Computed values

Within PBEsol on HSE06 geometries, the N$_{\mathrm{O}}$–Mg$_{\mathrm{Ga}}$ center in monoclinic gallium oxide (charge +3, spin 1/2, on the O site with 3 Ga at a mean 1.91 Å and the Ga site with 6 O at a mean 2.00 Å, about C1 symmetry, nucleus: Mg with 5 O at 1.93 to 2.17 Å, part of the defect, 2.62 Å from the atom with the most spin) (remark: the isotropic part lacks core polarization) is found to have an isotropic HFCC of magnesium-25 of 0.05 MHz and an axial component b of the ²⁵Mg hyperfine tensor (A$_∥$ = A$_{iso}$ + 2b) of 0.18 MHz. The Sc$_{\mathrm{Si}}$–Mg$_{\mathrm{Si}}$ center in 4H-silicon carbide (4H polytype, charge 0, spin 3/2, on the hexagonal site of Si and the quasi-cubic site of Si, about Cs symmetry, nucleus: Mg with 4 C at 2.08 to 2.12 Å, part of the defect, 2.08 Å from the atom with the most spin) was studied in DD-PBE0 on HSE06 geometries (remark: the ground state is unsure; the isotropic part lacks core polarization), where its isotropic HFCC of magnesium-25 equals 7.09 MHz and its axial component b of the ²⁵Mg hyperfine tensor (A$_∥$ = A$_{iso}$ + 2b) equals 0.73 MHz. Within DD-PBE0 on HSE06 geometries, B on Si's site next to Mg on Si's site in beta-Si3N4 (space group P63/m) (charge -2, spin 1/2, about Cs symmetry, nucleus: Mg with 4 N at 1.93 to 2.00 Å, part of the defect, 2.0 Å from the atom with the most spin) (remark: the isotropic part lacks core polarization) is found to have an isotropic HFCC of magnesium-25 of 3.56 MHz and an axial component b of the ²⁵Mg hyperfine tensor (A$_∥$ = A$_{iso}$ + 2b) of -0.15 MHz. Within PBEsol on HSE06 geometries, the H$_{\mathrm{i}}$–Ga$_{\mathrm{Mg}}$ center in B1 magnesium oxide (charge -1, spin 1/2, about C3v symmetry, nucleus: Mg with 6 O at 2.01 to 2.12 Å, 4.29 Å from the atom with the most spin, mean of 3 alike) (remark: this charge is never the stable one; the isotropic part lacks core polarization) is found to have an isotropic HFCC of magnesium-25 of -9.34 MHz and an axial component b of the ²⁵Mg hyperfine tensor (A$_∥$ = A$_{iso}$ + 2b) of -0.36 MHz.